Calculated properties

lone Ru adatom on Ru(0001) capped with one pseudomorphic Rh monolayer by RPBE (remark: not checked against measurements; the added element's arrangement is assumed) => activation energy for adatom hopping along the easiest direction 0.208 eV
gaseous SnMe2(OMe)⁻, singlet, anion of: methoxodimethyltin by ωB97X-D3(BJ) => ZPE 3.004 eV